## monoclinic O$_2$Zr, H–Cl complex (H$_{i}$–Cl$_{O}$), charge +1, spin 1/2, on the O site with 3 Zr at a mean 2.09 Å, about C1 symmetry, nucleus: Zr with 7 O at 2.05 to 2.29 Å, 3.17 Å from the atom with the most spin
DD-PBE0 on HSE06 geometries results
remark: not checked against measurements; this charge is never the stable one
⁹¹Zr nuclear quadrupole coupling constant (NQCC): -9.72 MHz